Calculated properties

## LiAgBi2O6 [R3]
SevenNet-l3i5 (machine-learned potential) results
Hill shear modulus: 10.80 GPa
Young's modulus (Voigt–Reuss–Hill average): 30.70 GPa
highest Gamma-point phonon wavenumber of the calculated cell: 487.1 cm⁻¹
Poisson's ratio from the Hill-averaged bulk and shear moduli: 0.421

## Ni8SnGeSi6 [Amm2]
MACE-MPA-0 (machine-learned potential) results
remark: doubtful: it relaxed to a cell whose proportions differ from the given one's by over 8%
Hill shear modulus: 56.79 GPa
Young's modulus (Voigt–Reuss–Hill average): 152.2 GPa
highest Gamma-point phonon wavenumber of the calculated cell: 343.9 cm⁻¹
energy of mixing ΔE_mix (reference states: Ni4GeSi3 and Ni4SnSi3, both in space group Pmm2): 2.743 meV per atom
Poisson's ratio from the Hill-averaged bulk and shear moduli: 0.340
longitudinal sound velocity vl (polycrystalline): 5.807 km/s

## NiIr [P4/mmm]
SevenNet-l3i5 (machine-learned potential) results
Hill shear modulus: 101.0 GPa
Young's modulus (Voigt–Reuss–Hill average): 268.3 GPa
Poisson's ratio from the Hill-averaged bulk and shear moduli: 0.328
longitudinal sound velocity vl (polycrystalline): 4.906 km/s
transverse sound velocity vt of the polycrystalline aggregate: 2.480 km/s
Debye temperature ΘD from the average sound velocity: 354.9 K

## TaNbTiVO8 [Cm]
SevenNet-l3i5 (machine-learned potential) results
Hill shear modulus: 46.10 GPa
Young's modulus (Voigt–Reuss–Hill average): 125.2 GPa
highest Gamma-point phonon wavenumber of the calculated cell: 862.3 cm⁻¹
energy of mixing ΔE_mix (reference states: Nb2TiVO8 and Ta2TiVO8, both in space group Cm): -0.850 meV per atom

## Sn2Si4C5Ge [Cm]
PET-OMat-S (machine-learned potential) results
Hill shear modulus: 101.5 GPa
Young's modulus (Voigt–Reuss–Hill average): 246.4 GPa
Poisson's ratio from the Hill-averaged bulk and shear moduli: 0.214
hardness (Vickers, empirical estimate): 15.32 GPa
longitudinal sound velocity vl (polycrystalline): 7.582 km/s
transverse sound velocity vt of the polycrystalline aggregate: 4.572 km/s

## Cd10SeSTe8 [Pm]
Stillinger-Weber (force field) results
Hill shear modulus: 21.97 GPa
Young's modulus (Voigt–Reuss–Hill average): 56.73 GPa
highest Gamma-point phonon wavenumber of the calculated cell: 327.7 cm⁻¹
energy of mixing ΔE_mix (reference states: Cd5STe4 and Cd5SeTe4, both in space group Cm): -0.401 meV per atom
Poisson's ratio from the Hill-averaged bulk and shear moduli: 0.291
longitudinal sound velocity vl (polycrystalline): 3.587 km/s

## ScSn2SbTe5 [P3m1]
rVV10 results
remark: doubtful
Hill shear modulus: 21.76 GPa
Young's modulus (Voigt–Reuss–Hill average): 54.96 GPa
C11: 69.39 GPa
C12: 21.55 GPa
C13: 26.86 GPa
C33: 58.82 GPa

## ScBSe3 [I-4m2]
PET-MAD-S 1.6 (machine-learned potential) results
Hill shear modulus: 43.16 GPa
Young's modulus (Voigt–Reuss–Hill average): 109.5 GPa
C11: 151.9 GPa
C12: 70.56 GPa
C13: 30.11 GPa
C33: 148.0 GPa

## TaNbP2 [Pc]
MACE-MPA-0 (machine-learned potential) results
Hill shear modulus: 122.1 GPa
Young's modulus (Voigt–Reuss–Hill average): 307.8 GPa
highest Gamma-point phonon wavenumber of the calculated cell: 308.6 cm⁻¹
energy of mixing ΔE_mix (reference states: NbP and TaP, both in space group I41md): 1.056 meV per atom
Poisson's ratio from the Hill-averaged bulk and shear moduli: 0.260
longitudinal sound velocity vl (polycrystalline): 6.473 km/s

## Ta2NbAl9 [C2/m]
PET-OMat-S (machine-learned potential) results
Hill shear modulus: 90.40 GPa
Young's modulus (Voigt–Reuss–Hill average): 219.6 GPa

## CrHf2CN2 [P3m1]
PET-OMat-S (machine-learned potential) results
Hill shear modulus: 139.3 GPa
Young's modulus (Voigt–Reuss–Hill average): 346.5 GPa
C11: 462.2 GPa
C12: 154.6 GPa
C13: 131.5 GPa
C33: 308.5 GPa

## Pt3Ni5Si8 [Pm]
PET-OMat-S (machine-learned potential) results
Hill shear modulus: 66.88 GPa
Young's modulus (Voigt–Reuss–Hill average): 177.2 GPa
Poisson's ratio from the Hill-averaged bulk and shear moduli: 0.325

## MgZnSnO4 [Imma]
MACE-MPA-0 (machine-learned potential) results
Hill shear modulus: 58.74 GPa
Young's modulus (Voigt–Reuss–Hill average): 156.0 GPa

## V4Fe4BiSb3 [P-43m]
DFT-PBEsol results
Hill shear modulus: 54.66 GPa
Young's modulus (Voigt–Reuss–Hill average): 148.4 GPa
highest Gamma-point phonon wavenumber of the calculated cell: 329.4 cm⁻¹
energy of mixing ΔE_mix (reference states: VFeSb and VFeBi, both in space group F-43m): 3.571 meV per atom
Poisson's ratio from the Hill-averaged bulk and shear moduli: 0.357
longitudinal sound velocity vl (polycrystalline): 5.308 km/s

## SnGe2SeTe2 [P3m1]
DFT-PBE results
Hill shear modulus: 22.26 GPa
Young's modulus (Voigt–Reuss–Hill average): 54.51 GPa
C11: 82.33 GPa
C12: 19.30 GPa
C13: 19.74 GPa

## CoNiCu [P3m1]
MACE-MPA-0 (machine-learned potential) results
Hill shear modulus: 80.06 GPa
Young's modulus (Voigt–Reuss–Hill average): 207.9 GPa
C11: 303.9 GPa
C12: 122.9 GPa
C13: 90.79 GPa
C33: 333.2 GPa